Calculated properties

According to transition-state theory on r2SCAN+rVV10, tris(methylcyclopentadienyl)yttrium adsorbed on a full inhibitor layer of butanethiol (bound by BuSH → C4H9S* + ½ H2; 5.6 per nm²) on TiN(100) (clean surface) (surface cell area 1.78 nm², p = 10 Pa) (remark: not checked against measurements; its electronic state is in doubt; the reference layer relaxed to a lower form; with estimated vibrations) has a log10 of the equilibrium fractional coverage of the molecular (non-dissociated) precursor state at 250 °C, ignoring its reactions of -9.7.

According to transition-state theory on r2SCAN+rVV10, tricarbonyl(trimethylenemethane)ruthenium adsorbed on a full inhibitor layer of CF3C2H4SH (bound by CF3C2H4SH → C3H4SF3* + ½ H2; 5.7 per nm²) on clean ruthenium (0001) surface (surface cell area 1.57 nm², p = 10 Pa) (remark: not checked against measurements; with estimated vibrations) has a log10 of the equilibrium fractional coverage of the molecular (non-dissociated) precursor state at 250 °C, ignoring its reactions of -11.5.

At the transition-state theory on ωB97M-V//r2SCAN+rVV10 level, MoO2Cl2 adsorbed on a full inhibitor layer of aniline (bound by aniline + NH2* → C6H6N* + NH3; 3.8 per nm²), less one molecule per cell, on aminated m-HfO2(001) slab carrying bridge-bonded NH2 (3.8 nm⁻²) and bridge-bonded OH (3.8 nm⁻²) (surface cell area 1.06 nm², p = 10 Pa) (remark: not checked against measurements; the slab has a lower form; with estimated vibrations) shows a log10 of the equilibrium fractional coverage of the molecular (non-dissociated) precursor state at 400 °C, ignoring its reactions of -1.6.

At the transition-state theory on r2SCAN+rVV10 level, WOCl4 adsorbed on a full inhibitor layer of aniline (bound by aniline → C6H6N* + ½ H2; 2.7 per nm²), less one molecule per cell, on clean tungsten (110) surface (surface cell area 1.48 nm², p = 10 Pa) (remark: not checked against measurements; with estimated vibrations) shows a log10 of the equilibrium fractional coverage of the molecular (non-dissociated) precursor state at 400 °C, ignoring its reactions of 0.0.

According to transition-state theory on r2SCAN+rVV10, tricarbonyl(trimethylenemethane)ruthenium adsorbed on a full inhibitor layer of trichloro(propyl)silane (bound by Si(nPr)Cl3 → SiC3H7Cl2* + Cl*; 2.0 per nm²), less one molecule per cell, on clean copper (111) surface (surface cell area 1.48 nm², p = 10 Pa) (remark: not checked against measurements; with estimated vibrations) has a log10 of the equilibrium fractional coverage of the molecular (non-dissociated) precursor state at 250 °C, ignoring its reactions of -2.1.

At the transition-state theory on HSE06-D3(BJ)//r2SCAN+rVV10 level, bis(N,N'-diisopropylacetamidinato)manganese adsorbed on amorphous SiO2 with 4.1 OH/nm² (surface cell area 1.45 nm², p = 10 Pa) (remark: not checked against measurements; one patch of a glass that a learned potential made; the slab has a lower form) shows a log10 of the equilibrium fractional coverage of the molecular (non-dissociated) precursor state at 250 °C, ignoring its reactions of -0.1.